{"compound": "scandium and vanadium co-doped Hf0.5Zr0.5O2, monoclinic P21/c polymorph, 9.38% and 9.38% of cation sites respectively", "system": "zero stress, one Hf13Zr13Sc3V3O64 special quasirandom structure (SQS)", "method": "r²SCAN+rVV10", "effective coordination number of Sc": 6.1, "mean bond length of Sc [Å]": 2.125, "effective coordination number of Hf": 6.4, "mean bond length of Hf [Å]": 2.115, "effective coordination number of Zr": 6.6, "mean bond length of Zr [Å]": 2.129}